[r2SCAN on HSE06 geometries] monoclinic ZrO2 (P21/c), Hf on Zr's site next to Si on Zr's site, charge -1, spin 1/2, about C1 symmetry, nucleus: Zr with 7 O at 2.03 to 2.31 Å, 2.93 Å from the atom with the most spin: CQ(⁹¹Zr) = -24.4 MHz, net unpaired spin inside the atomic Voronoi polyhedron = 0.002 electrons
[r2SCAN on HSE06 geometries] ordered Hf0.5Zr0.5O2 (Pc), yttrium substituting for zirconium next to a vacant oxygen site, polar orthorhombic phase, Hf and Zr in alternate (001) planes, charge 0, spin 1/2, on the O site with 1 Hf and 2 Zr at a mean 2.11 Å, about C1 symmetry, nucleus: Zr with 6 O at 2.01 to 2.25 Å, 3.59 Å from the atom with the most spin: CQ(⁹¹Zr) = -36.3 MHz, net unpaired spin inside the atomic Voronoi polyhedron = 0.179 electrons